Calculations on Co₂InLu₆ in #71 with DFT-r2SCAN yield a bulk modulus B_0 of 63 GPa.
With the study of adsorption in BEEF-vdW (on RPBE's structures), we obtain for the Al₂C₃Cr₅ (011̄2) surface in #166 a BEEF-vdW error estimate for E_ads(H) of 0.13 eV.